Simulation summary

formula, space group, system, theory, remark, result, measured
BaRhZn2, R3m, -, r²SCAN, -, ρλ figure of merit for basal-plane transport 17.88 10⁻¹⁶ Ω m²; (ρλ)_c 39.90 10⁻¹⁶ Ω m², -
tetragonal Cu4ZrTe4, I-42m, lattice fixed to that of Cu4TiTe4, r²SCAN, without LO-TO splitting, highest-frequency Γ mode without LO–TO splitting 262 cm-1, -
Cd2HgBeS4, R3m, -, r²SCAN, -, calculated band gap 1.27 eV, -
orthorhombic Ba2PdPtGe6, Amm2, -, r²SCAN, -, lowest zone-center optical phonon frequency (negative if imaginary) 77.16 cm-1, -
MgLa2Y, P4mm, -, OFR2, -, average DOS within approximately ±0.2 eV of the Fermi level 1.295 states/eV per atom; mean Fermi speed 2.800 10⁵ m/s, -
monoclinic PtPdSe4, P2_1/c, ε_biax = +1.5% in the (001) plane, rVV10, -, lowest zone-center optical phonon frequency (negative if imaginary) 20.43 cm-1, -
LiAuS, Cmcm, -, GW (G0W0 from r2SCAN), -, calculated band gap 2.40 eV, -
tetragonal LaPdSiN, P4/nmm, -, r2SCAN+SOC, -, average DOS within approximately ±0.2 eV of the Fermi level 0.389 states/eV per atom, -
monoclinic NbWO4, P2/m, -, rVV10, -, calculated band gap 0.00 eV, -
hexagonal zirconium nitride, P-62m, -, r²SCAN, -, cell parameter a 5.474 Å; unit-cell parameter c 3.047 Å; mass density 6.628 g/cm³; mean nearest-neighbor separation 2.218 Å; d_min(Zr–first shell) 2.197 Å; maximum first-shell bond length around zirconium 2.261 Å, ZrN (phase not stated): density 7.09 g/cm³ (cubic)
Ba4As, Pm-3m, -, LAK, -, average DOS within approximately ±0.2 eV of the Fermi level 0.889 states/eV per atom, -
orthorhombic VRu3, Pmm2, -, MACE-MPA-0 (machine-learned potential), without LO-TO splitting, highest-frequency Γ mode without LO–TO splitting 195 cm-1, -
trigonal Ti2WAl3, P-3m1, -, GGA-PBEsol, -, lowest zone-center optical phonon frequency (negative if imaginary) 136.1 cm-1; phonon resistivity ρ_ph perpendicular to c at T = 300 K 45.79 μΩ cm; c-axis resistivity due to electron-phonon scattering at 300 K 14.73 μΩ cm; dimensionless electron–phonon coupling λ_el-ph 0.251; electronic mean free path at T = 300 K 8.802 nm, -
orthorhombic Al3GaP2As2, Amm2, "ε_[100] = +1.6%, uniaxial", GGA-PBEsol, -, strain energy 1.957 meV per atom; uniaxial stress (tension positive) 1.807 GPa, -
hexagonal Ti3Ir2NiZn3, P-62m, -, HSE, "doubtful: the average over energy may be far from the value at the Fermi level itself, and can even change the other way", average DOS within approximately ±0.2 eV of the Fermi level 0.611 states/eV per atom, -
tetragonal Cs2SiCl4Br2, I4/mmm, -, PET-MAD-S 1.6 (machine-learned potential), without LO-TO splitting, highest-frequency Γ mode without LO–TO splitting 406 cm-1, -
cubic Cd3HgS4, P-43m, -, GAM, -, atomic volume 27.2 Å³ per atom, -
orthorhombic AtI3, Cmc2_1, -, rVV10, without LO-TO splitting, highest-frequency Γ mode without LO–TO splitting 129 cm-1, -
Hg3Cu, I4/mmm, -, GGA-PBEsol, -, formation energy 0.19 eV per atom, -
tetragonal La2W4Pb2SiGeC2, I4mm, -, MACE-MPA-0 (machine-learned potential), -, B_0 152 GPa, -
monoclinic Ga4TeSe2S, Pm, -, HSE06+D3(BJ), -, calculated band gap 1.44 eV, -
monoclinic Ta2S5, C2/m, -, GGA-PBEsol, -, B_0 34 GPa, -
monoclinic PbSn2ZnSe4, Cm, -, GGA-PBEsol, doubtful, mean electronic dielectric constant ε_∞ 16.18; long-wavelength refractive index n_∞ averaged over polarisation directions 4.023, -
hexagonal Ag3Al5, P-6m2, -, GGA-PBEsol, without LO-TO splitting, highest-frequency Γ mode without LO–TO splitting 280 cm-1, -
orthorhombic Cs4K2Rb2Se3S, Fmm2, -, GAM, doubtful, hole effective mass (harmonic mean over directions) 2.534 m₀, -
monoclinic Ge3Sn, C2/m, -, r²SCAN, -, calculated band gap 0.00 eV, -
Al5As4Sb, I-4m2, -1% uniaxial strain along [001], GGA-PBEsol, -, strain energy 0.497 meV per atom; uniaxial stress (tension positive) -0.636 GPa, -
trigonal Ti4ZrS5Se5, P3m1, lattice fixed to that of Hf4ZrS5Se5, MS-PBEl, doubtful: the gap is so narrow that the bands may be crossed or inverted, calculated direct band gap 0.117 eV, -
orthorhombic MgMnPt2, Pmmm, at 3 gigapascals, HSE12, -, magnetic moment 0.00 μB per atom, -
rhombohedral TiNb2AlC3, R3m, -, MACE-MPA-0 (machine-learned potential), -, atomic volume 11.8 Å³ per atom, -
tetragonal SrRuIrAs2, I-4m2, -, HSE, -, lowest zone-center optical phonon frequency (negative if imaginary) 88.64 cm-1, -
Cd4N2BrI, R-3m, -, GGA-PBEsol, -, calculated band gap 0.00 eV, -